First-principles data

- Cd₃Hg₂Se₃Te₂ in Cm: MACE-MPA-0+D3(BJ) (machine-learned potential) formation energy -0.4 eV atom⁻¹
- KLaIn2Br6 in R3: HSE formation energy -1.6 eV atom⁻¹
- Cs3InP2 in Ibam: GGA-PBEsol formation energy -0.4 eV atom⁻¹
- Cs₂HOCl in P2₁/m: GGA-PBEsol formation energy -1.6 eV atom⁻¹
- double perovskite Ba₂MgMoO₆: GGA-PBEsol formation energy -2.7 eV atom⁻¹
- Rb2SeSO5 in P1: MACE-MPA-0 (machine-learned potential) formation energy -1.6 eV atom⁻¹
- intermetallic Ti₂PtIn in P4/mmm: RPA@r²SCAN (remark: doubtful: it includes the strain energy of another functional's geometry) formation energy -0.5 eV atom⁻¹
- intermetallic Ca₄Zn in I4/m: optB88-vdW formation energy -0.1 eV atom⁻¹
- InGa₃P₃As in R3m: r²SCAN formation energy -0.4 eV atom⁻¹
- intermetallic WNi₃In₂ in P4/mmm: r²SCAN formation energy 0.0 eV atom⁻¹
- SrPtGe3 in I4mm: DFT-LDA formation energy -0.7 eV atom⁻¹
- intermetallic LaAuZn₂Al in Imm2: r²SCAN+D3(BJ) formation energy -0.6 eV atom⁻¹
- MgZn5Se4Te2 in P31m: GGA-PBEsol formation energy -0.7 eV atom⁻¹
- Ru4PtAl5 in P4/mmm: HSE formation energy -1.0 eV atom⁻¹
- Ti6Al2O in P-3m1: r²SCAN formation energy -0.9 eV atom⁻¹
- AlZrIn6 in P4/mmm: HSE (remark: doubtful: it includes the strain energy of another functional's geometry) formation energy -0.1 eV atom⁻¹
- Ca5Au2O8 in I4/mmm: r²SCAN+rVV10 formation energy -2.3 eV atom⁻¹
- Pt₄TeS₃ in Pm: r²SCAN (remark: doubtful: it includes the strain energy of another functional's geometry) formation energy -0.2 eV atom⁻¹
- LuZnPO in R-3m: SCAN+rVV10 (remark: doubtful: it includes the strain energy of another functional's geometry) formation energy -2.0 eV atom⁻¹
- Zr₂TeSe₃Cl₄ in Cm: r²SCAN+D3(BJ) formation energy -1.5 eV atom⁻¹
- intermetallic Y₃Zn₂In in P4/mmm: DFT-LDA formation energy -0.5 eV atom⁻¹
- Ca₂VO₄ (calcium vanadium oxide) in I4/mmm: DFT-LDA (remark: doubtful: it includes the strain energy of another functional's geometry) formation energy -3.2 eV atom⁻¹
- intermetallic Ta₃TiV₂Cu₂ in Pmm2: GGA-PBEsol formation energy 0.1 eV atom⁻¹
- FeRhCo4 in Amm2: GGA-PBEsol formation energy 0.1 eV atom⁻¹
- Zn4GaGe in Pmmm: SG4 formation energy 0.1 eV atom⁻¹
- Ti₄C₂SbAs in P6̄m2: MS-PBEl formation energy -0.9 eV atom⁻¹
- VPd3Au2 in Cmmm: RPA@PBEsol (remark: not the ground state; doubtful: it includes the strain energy of another functional's geometry) formation energy -0.2 eV atom⁻¹
- Li₂SrOsO₆ (lithium strontium osmium oxide) in Fm3̄m: WC (remark: doubtful: it includes the strain energy of another functional's geometry) formation energy -1.5 eV atom⁻¹
- BeMg₃SeTe₃ in P3m1: PET-MAD-S 1.6 (machine-learned potential) formation energy -1.0 eV atom⁻¹
- CuHg2GaSe4 in I-4: SevenNet-0 (machine-learned potential) formation energy -0.3 eV atom⁻¹
- intermetallic Pd₂Ni₃In₃ in P6̄2m: SCAN (remark: doubtful: it includes the strain energy of another functional's geometry) formation energy -0.1 eV atom⁻¹
- TiTaInC (titanium tantalum indium carbide) in P6̄m2: r²SCAN formation energy -0.7 eV atom⁻¹